Computed values

With DD-RSH-CAM, we obtain for a Bi-for-Al substitution in alpha-AlF₃ a distance from the Bi atom to its nearest neighbour, F (charge -2) of 2.11 Å, a displacement of the Bi atom from the lattice site (charge -2) of 0.90 Å, a distance from the Bi atom to its nearest neighbour, F (charge -4) of 2.40 Å and a displacement of the Bi atom from the lattice site (charge -4) of 1.22 Å.